Computed values

## Al(CH2)(CH3)Cl + HCl abstraction channel of the gas-phase Cl + Al(CH3)2Cl reaction
ωB97M-V//ωB97X-D3(BJ) results
remark: this method missed its lab check on activation energies; the saddle lies below the separated products
enthalpic barrier at 298 K from infinitely separated reactants along the doublet reaction path: -32.8 kJ mol⁻¹

## gas-phase reaction MgCp2 + HF → MgCpF + CpH
ωB97M-V//PBE0-D3(BJ) results
remark: not checked against measurements; the reactants first form a complex; the barrier from the reactants' complex may be much higher
one-step activation enthalpy at 298 K relative to the separated reactants: -24.4 kJ mol⁻¹
one-step Gibbs free energy barrier at 298 K and 1 bar relative to the separated reactants: 14 kJ mol⁻¹
one-step Gibbs free energy barrier at 500 K and 1 bar relative to the separated reactants: 41 kJ mol⁻¹
one-step Gibbs free energy barrier at 700 K and 1 bar relative to the separated reactants: 68 kJ mol⁻¹

## the gas-phase reaction cyclo[C(CH2CH3)(SiH3)CHCHCHCH] → cyclo[C(CHCH3)CHCHCHCH] + SiH4
rev-vdW-DF2//PBE0-D3(BJ) results
remark: the same calculation in ωB97M-V missed its lab check on main-group barriers
ΔH‡ at 298 K for one step: 252.7 kJ mol⁻¹

## gas-phase reaction Zn(iPr-amd)(C2H5) → ZnH(iPr-amd) + C2H4, iPr-amd: N,N'-diisopropylacetamidinate
r2SCAN-D4//PBE0-D3(BJ) results
remark: the same calculation in ωB97M-V missed its lab check on main-group barriers
ΔH‡ at 298 K for one step: 172.8 kJ mol⁻¹

## gas-phase reaction WF6 + Si(CH3)(OSiH3)3 → W(CH3)F5 + SiF(OSiH3)3, second reactant: a molecular model of a methyl; surface modeled: a low-k organosilicate
ωB97M-V//ωB97X-D3(BJ) results
remark: not checked against measurements
H(TS) − H(separated reactants) at 298 K on the singlet (S = 0) surface: 211.0 kJ mol⁻¹

## gas-phase reaction Cu(iPr-amd) → CuH + CH3CH(CH3)NC(CH3)NC(CH3)CH3, iPr-amd: N,N'-diisopropylacetamidinate
RPBE//PBE0-D3(BJ) results
remark: the same calculation in ωB97M-V missed its lab check on main-group barriers; the saddle lies below the separated products
ΔH‡ at 298 K for one step: 42.5 kJ mol⁻¹

## gas-phase reaction In(NiPr2)3 → InH(NiPr2)2 + iPrN=CMe2
PBE0-D3(BJ) results
remark: not checked against measurements
enthalpy of activation, ΔH‡, at T = 298 K for one step: 126.5 kJ mol⁻¹
ΔS^‡ for one step at 298 K, 1 bar: -17 J/(mol K)

## gas-phase reaction MoO2Br2 + SiH4 → MoO2HBr + SiH3Br
r2SCAN-D4//PBE0-D3(BJ) results
remark: not checked against measurements
one-step activation enthalpy at 298 K relative to the separated reactants: 106.9 kJ mol⁻¹